Within at 1064 nm, r²SCAN carried to HSE06's gap by Miller's rule, ferroelectric orthorhombic HfO2 is found to have a d_max at 1064 nm for E(2ω) ∥ E(ω) of 5.30 pm/V, an orientationally averaged second-order non-linear coefficient d for a 1064 nm pump of 2.95 pm/V and a phase-matched second-harmonic figure of merit d_eff²/n³ at a fundamental wavelength of 1064 nm of 0.54 pm²/V².
K3Nb(O2)4 (space group I-42m) was studied in at 1064 nm, r²SCAN carried to HSE06's gap by Miller's rule, where its d_max at 1064 nm for E(2ω) ∥ E(ω) equals 0.52 pm/V, its orientationally averaged second-order non-linear coefficient d for a 1064 nm pump equals 0.38 pm/V and its phase-matched second-harmonic figure of merit d_eff²/n³ at a fundamental wavelength of 1064 nm equals 0.00 pm²/V².
Within at 1064 nm, r²SCAN carried to HSE06's gap by Miller's rule, Cs2KTa(O2)4 (space group I-42m) is found to have a d_max at 1064 nm for E(2ω) ∥ E(ω) of 0.66 pm/V, an orientationally averaged second-order non-linear coefficient d for a 1064 nm pump of 0.48 pm/V and a phase-matched second-harmonic figure of merit d_eff²/n³ at a fundamental wavelength of 1064 nm of 0.00 pm²/V².
K3Ta(O2)4 (space group I-42m) was studied in at 1064 nm, r²SCAN carried to HSE06's gap by Miller's rule, where its d_max at 1064 nm for E(2ω) ∥ E(ω) equals 0.33 pm/V, its orientationally averaged second-order non-linear coefficient d for a 1064 nm pump equals 0.24 pm/V and its phase-matched second-harmonic figure of merit d_eff²/n³ at a fundamental wavelength of 1064 nm equals 0.01 pm²/V².
ordered Hf0.75Zr0.25O2 (space group I-42m) was studied in at 1064 nm, r²SCAN carried to HSE06's gap by Miller's rule, where its d_max at 1064 nm for E(2ω) ∥ E(ω) equals 0.44 pm/V, its orientationally averaged second-order non-linear coefficient d for a 1064 nm pump equals 0.32 pm/V and its phase-matched second-harmonic figure of merit d_eff²/n³ at a fundamental wavelength of 1064 nm equals 0.01 pm²/V².